[r²SCAN] MnCo4Ga5 (P4/mmm, No. 123), (110) facet, 5.9 Å thick layer (remark: doubtful: the cell isn't fully relaxed): magnetic moment = 0.67 μ_B/atom
[MACE-MPA-0 (machine-learned potential)] Hf2MnIr (P4/mmm), Ni substituting for Ir, 1 in 8: substitution energy = 1.02 eV
[PBEsol+D3(BJ)] Mg2Zn2S3Te (P3m1, No. 156), neutral Mg monovacancy (VMg) (next to 1 S and 3 Te), 32 atoms per supercell (remark: doubtful): calculated width of the largest electronic gap close to E_F = 0.508 eV
[r²SCAN+D3(BJ)-ATM] MoAl (Fd-3m, No. 227): volume per atom = 14.8 Å^3/atom
[r²SCAN+D3(BJ)] Bi2Sb2SeTe5 (C2/m, No. 12), substitutional Mn impurity at the Bi site (MnBi), substitution level 1/6 (remark: doubtful: the moment doesn't fit the electron count, so bands are partly filled on this k-mesh): total magnetic moment per cell = 4.222 Bohr magnetons, largest local spin magnetic moment μ_spin = 4.340 Bohr magnetons
[v2-sregTM] Zr2RuPd (P4/mmm), (110) surface, 9.1 Å film: DOS near E_F (about ±0.2 eV) = 0.846 states/eV per atom
[r²SCAN] Pb4SnS3Se2 (Cm, No. 8), substitutional Bi impurity at the Se site (BiSe) (next to 6 Pb), substitution level 1/6: substitution energy = 2.46 eV
[r²SCAN] RuNi4 (Immm, No. 71): volume per atom = 11.1 Å^3/atom
[PBEsol] Zr5Ru4Cu (P4/mmm, No. 123): DOS near E_F (about ±0.2 eV) = 0.483 states/eV per atom, modulus of rigidity (Hill average) = 73.39 GPa, polycrystalline Young's modulus (Hill) = 193.8 GPa, elastic stiffness c11 = 316.8 GPa, elastic stiffness c12 = 119.1 GPa, elastic stiffness c13 = 119.5 GPa
[HSE06] Y3PdAg2 (P-3m1, No. 164) (remark: doubtful: it includes the strain energy of another functional's geometry): ΔH_f = -0.56 eV per atom
[HSE06] SrAg2S2 (P-3m1, No. 164), substitutional Na impurity at the Sr site (NaSr), substitution level 1/9: calculated width of the largest electronic gap close to E_F = 1.791 eV, calculated energy of the lowest unoccupied state relative to the highest occupied state = 0.000 eV
[sX-LDA] CuAsO2 (P-1, No. 2): calculated lowest direct bandgap = 2.774 eV